Simulation summary

LAK run on ordered TaW0.5Mo0.5Al6 (space group No. 47) (remark: doubtful: it includes the strain energy of another functional's geometry) finished: energy of formation = -0.3 eV per atom
DFT-PBEsol run on Rb2CaH4 (space group I4/mmm), (001) surface, 7.3 Å film finished: distance between the film's outermost nuclei = 4.564 Å, shortest distance between two atoms = 2.220 Å
DFT-PBEsol run on In2GaTe2Se (space group No. 156), Pb_In (next to 6 Te), doped with 25% lead finished: density of states within about 0.4 eV of the Fermi level = 0.366 states/eV per atom
DFT (LDA) run on (100) TiNiSi2 surface (space group No. 31), 7.6 Å slab finished: surface energy = 1.8 J/m²